Cs2InCrI5Cl (I4mm) was studied in PBEsol (remark: not the ground state), where its reciprocal of the direction-averaged inverse hole effective mass equals 0.464 m0, its highest zone-center phonon frequency of the computed cell equals 265.2 cm^-1 and its maximum site-projected spin moment equals 2.892 μB.
Within LDA, tetragonal LuYLi₂S₄ (I4̄m2) is found to have a reciprocal of the direction-averaged inverse hole effective mass of 0.516 m0 and an energy relative to the composition-weighted average of LiLuS₂ and LiYS₂ in their I41/amd forms of 2.218 meV/atom.
Zr3GeO8 (P-43m) was studied in PBEsol (remark: doubtful), where its reciprocal of the direction-averaged inverse hole effective mass equals 2.720 m0.
Within r2SCAN+SOC, monoclinic AlGaPSb (Cm) is found to have a reciprocal of the direction-averaged inverse hole effective mass of 0.259 m0.
monoclinic Ga₃Al₅P₄As₄ (Cm) was studied in r2SCAN, where its reciprocal of the direction-averaged inverse hole effective mass equals 0.247 m0 and its energy relative to the composition-weighted average of Ga₂PAs and Al₂PAs in their P21/m forms equals -10.29 meV/atom.
Zn3HgSSeTe2 (Fmm2) was studied in r2SCAN, where its reciprocal of the direction-averaged inverse hole effective mass equals 0.187 m0 and its energy relative to the composition-weighted average of Zn₄SSeTe₂ and Hg₄SSeTe₂ in their P4̄m2 forms equals 7.365 meV/atom.
orthorhombic InAlSc₄N₆ (Cmmm) was studied in PBEsol (remark: doubtful: two programs disagree under PBEsol), where its reciprocal of the direction-averaged inverse hole effective mass equals 0.491 m0.
monoclinic HgCdMgTe₃ (Cm) was studied in SCAN+rVV10, where its reciprocal of the direction-averaged inverse hole effective mass equals 0.188 m0.
trigonal TeAsCl (P3m1) was studied in LDA, where its reciprocal of the direction-averaged inverse hole effective mass equals 0.753 m0.
A freestanding sheet of rhombohedral Po₂Bi₂S (R3̄m) (1-layer slab) was studied in r2SCAN+D3(BJ), where its reciprocal of the direction-averaged inverse hole effective mass equals 0.318 m0.
Ca2TeCl2 (P-3m1) was studied in vdW-DF3-opt2 (remark: doubtful), where its reciprocal of the direction-averaged inverse hole effective mass equals 0.601 m0.
A sheet of CoO8Cl2 (R-3) (1 layer) was studied in r2SCAN+rVV10, where its reciprocal of the direction-averaged inverse hole effective mass equals 4.887 m0 and its maximum site-projected spin moment equals 2.659 μB.